Calculated properties

rhombohedral samarium oxide fluoride, (0001) surface, slab thickness = 6.4 Å; r²SCAN (remark: doubtful: the cells may be in different spin or electronic states, so their differences needn't come from the stated change); mean density of states in a window of roughly ±0.2 eV centred on E$_F$: 1.788 states/eV per atom
tetragonal Cu$_4$Pd$_4$Pt in I4/mmm, no. 139, (110) surface, slab thickness = 11.4 Å; LDA; mean density of states in a window of roughly ±0.2 eV centred on E$_F$: 0.851 states/eV per atom
Zr2NbIn in P4/mmm; LDA (VWN); mean density of states in a window of roughly ±0.2 eV centred on E$_F$: 1.030 states/eV per atom; mean Fermi speed: 3.401 10⁵ m/s
tetragonal Fe$_5$NiPd$_3$Pt in P4mm, no. 99, (110) surface, slab thickness = 3.7 Å; HSE03; mean density of states in a window of roughly ±0.2 eV centred on E$_F$: 0.371 states/eV per atom; spin polarization ratio near the Fermi energy: -42.90 %; largest on-site spin moment: 3.601 Bohr magnetons